First-principles data

PET-OMat-S (machine-learned potential) run on Sn₂Ge₂Si₃ in Cm, #8, neutral vacant tin site (next to 3 Ge and 1 Sn), supercell size: 42 atoms, reference: pure elements finished: energy of formation = 1.3 eV